Calculated properties

When H_i near the a-Al2O3/bixbyite In2O3(001) interface (0.6 Å into the amorphous Al2O3 from interface 2, bonded to 1 O at charge +1, bonded to 2 Al at charge -1) is calculated with HSE06 hybrid DFT (remark: one site in one model; one charge is only metastable; its depth differs with its charge; this method missed its lab check), the ε(+1/-1) relative to the valence band maximum of bixbyite In2O3 is 4.04 eV, the transition level below conduction band of bixbyite In2O3 (+1/-1) is -1.44 eV, the thermodynamic charge-state transition energy (+1/-1) measured from the valence band top of amorphous Al2O3 is 3.60 eV and the trap depth below the conduction band of amorphous Al2O3, +1/-1 transition is 1.84 eV.